Computed values

romarchite (tin monoxide), 2D sheet, 2 layers thick
functional: DFT (LDA)
electron affinity χ: 3.72 eV
experiment: SnO (P4/nmm): electron affinity 3.8 eV (printed film about 4 nm thick, UPS)

ordered Hf0.5Ti0.5O2(010) surface in P2_1/m, 7.7-Å-thick slab
functional: optB88-vdW
electron affinity χ: 3.86 eV

GeZrO4(010) surface in Cmmm, 10.0-Å-thick slab
functional: DFT (PBE)
electron affinity χ: 6.32 eV

indium nitride(11-20) surface, 7.1-Å-thick slab
functional: HSEsol
electron affinity χ: 4.82 eV
experiment: InN (P63mc): electron affinity 5.8 eV (approximate)

SnSi2Ge3(11-20) surface in P3m1, H-terminated 6.2 Å slab
functional: DFT (LDA)
electron affinity χ: 3.46 eV

2H-tungsten ditelluride in P6_3/mmc, 2D sheet, layer number N = 1
functional: HSE06@PBE
electron affinity χ: 3.21 eV

HgCd2STe2(010) surface in Imm2, 8.9-Å-thick slab
functional: HSE06@PBE
electron affinity χ: 4.29 eV

SnSi2C3(100) surface in Imm2, 9.7-Å-thick slab
functional: DFT (PBE)
electron affinity χ: 4.77 eV

ordered Sb2Se1.5Te1.5 in Cm, 2D sheet, 3 layers thick
functional: r2SCAN+D3(BJ)
remark: doubtful
electron affinity χ: 4.29 eV

tungsten disulfide, 2D sheet
functional: hybrid DFT (HSE06)
electron affinity χ: 3.62 eV

wurtzite boron nitride(11-20) surface, 7.6-Å-thick slab
functional: DFT (PBEsol)
electron affinity χ: 2.76 eV
experiment: BN (cubic, F-43m): electron affinity -0.3 eV

AlGaInP3(010) surface in Cm, 4.0-Å-thick slab
functional: HSE06@PBE
electron affinity χ: 3.33 eV